DFT results

r2SCAN predicts that interstitial C at the Σ3 (112)[1-10] symmetric tilt grain boundary in L12 Al3Sc (lowest-energy site, one solute atom per 1.64 nm²) has a closest C-Al separation at the solute atom of 1.98 Å, a closest C-Sc separation at the solute atom of 2.18 Å and a Voronoi cell volume of the C solute of 9.9 Å³.